r2SCAN+D3(BJ)-ATM run on Ga4AgCa (C2/m), (001) surface, 15.5 Å film finished: near-Fermi-level density of states (DOS, window half-width ≈ 0.2 eV) = 0.386 states/eV per atom
DFT (PBEsol) run on Mn2CaSb2 (P-3m1), (11-20) surface, 8.3 Å film (remark: not the ground state) finished: near-Fermi-level density of states (DOS, window half-width ≈ 0.2 eV) = 0.916 states/eV per atom, spin polarization P close to the Fermi level = -21.06 %, maximum local spin moment = 3.375 μ_B
DFT (PBEsol) run on Ti4NbGa3 (I4/mcm), (101) surface, 4.5 Å film finished: near-Fermi-level density of states (DOS, window half-width ≈ 0.2 eV) = 1.122 states/eV per atom, maximum local spin moment = 0.000 μ_B
DFT-LDA run on TaHf2S4Se2 (C2/m) finished: near-Fermi-level density of states (DOS, window half-width ≈ 0.2 eV) = 0.342 states/eV per atom
DFT (PBEsol) run on CaRuO3 (R-3c), (11-20) surface, 5.5 Å film finished: near-Fermi-level density of states (DOS, window half-width ≈ 0.2 eV) = 0.583 states/eV per atom, maximum local spin moment = 0.000 μ_B
DFT (PBEsol) run on Ti3Pd4In2 (P-3m1), (10-10) surface, 3.8 Å film finished: near-Fermi-level density of states (DOS, window half-width ≈ 0.2 eV) = 1.061 states/eV per atom, spin polarization P close to the Fermi level = 3.32 %, maximum local spin moment = 0.749 μ_B
r2SCAN meta-GGA run on PdRh5 (P4/mmm) finished: near-Fermi-level density of states (DOS, window half-width ≈ 0.2 eV) = 1.450 states/eV per atom
HSE03 run on Cu2RhHf3, (110)-oriented slab, about 9 Å thick ({110} on the underlying cubic axes), with Ag for the outermost Cu finished: near-Fermi-level density of states (DOS, window half-width ≈ 0.2 eV) = 0.779 states/eV per atom